In0.125Al0.0625Ga0.8125As/In0.125Al0.3125Ga0.5625As0.875Sb0.125 on GaAs(001)
functional: HSE06 + SOC
electron barrier from In0.125Al0.0625Ga0.8125As into In0.125Al0.3125Ga0.5625As0.875Sb0.125: 0.244 eV
hole barrier from In0.125Al0.0625Ga0.8125As into In0.125Al0.3125Ga0.5625As0.875Sb0.125: -0.104 eV
calculated bandgap of In0.125Al0.0625Ga0.8125As: 1.19 eV
calculated bandgap of In0.125Al0.3125Ga0.5625As0.875Sb0.125: 1.33 eV